When the gas-phase reaction GaCl2(OtBu) → GaCl(OtBu) + Cl is calculated with PBE0-D3(BJ), the Ga-Cl distance to the leaving ligand in the reactant is 2.120 Å, the total Wiberg-Mayer bond order to the leaving ligand is 0.95, the relaxed force constant of the bond that breaks is 248 N/m, the Bader charge on the leaving ligand in the reactant is -0.57 e and the electronic dissociation energy to unrelaxed fragments is 412 kJ/mol.